Calculations on C$_4$CrMoW$_2$ (space group Cm) with LDA yield a density of states within about 0.4 eV of the Fermi level of 0.250 states/eV per atom.
Calculations on HfTaMoC3 (space group P-3m1) (-2.25% uniaxial strain along [11-20]) with WC yield a density of states within about 0.4 eV of the Fermi level of 0.346 states/eV per atom.